{"formula": "HfZrW2Ge2", "sg": "I4mm", "xc": "r²SCAN", "lowest zone-center optical phonon frequency (negative if imaginary) [cm^-1]": 101.5}
{"formula": "Hg₇Cu", "sg": "Fmmm", "xc": "r²SCAN", "lowest zone-center optical phonon frequency (negative if imaginary) [cm^-1]": -27.37}
{"formula": "MoPdNi₂Ge₂", "sg": "P4mm", "case": "uniaxial strain ε = -1.5% along [001]", "xc": "r²SCAN", "lowest zone-center optical phonon frequency (negative if imaginary) [cm^-1]": 98.77}
{"formula": "Cr2ZnB", "sg": "P63/mmc", "xc": "HSE", "lowest zone-center optical phonon frequency (negative if imaginary) [cm^-1]": 95.44}